Al2B2CaO7 (R-3c), conduction electrons by HSE06 + SOC -> thermoelectric power at 300 K and a carrier density of 1e+18 cm⁻³ -416 μV/K, thermoelectric power at 300 K and a carrier density of 1e+19 cm⁻³ -224 μV/K, thermoelectric power at 300 K and a carrier density of 1e+20 cm⁻³ -73 μV/K